First-principles data

| formula | symmetry | case | method | result |
|---|---|---|---|---|
| Pt3 S4 Te2 | C2/m | neutral vacant S site, pure-element reservoirs, 27-atom supercell | r2SCAN+D3(BJ) | formation enthalpy 2.05 eV |
| MgCd3S3Se | P3m1 | (11-20) surface, 10.4 Å film | MACE-MPA-0 (machine-learned potential) | γ<sub>surf</sub> 0.31 J/m^2 |
| Br4 F2 Sn1 Tl2 | C2/m | - | rev-vdW-DF2 | ΔH<sub>f</sub> -1.43 eV atom⁻¹ |
| B1 P2 Ti6 | P-62m | neutral vacant P site, 27-atom supercell | TM | electronic density of states near the Fermi level (within about 0.4 eV) 0.643 states/eV per atom |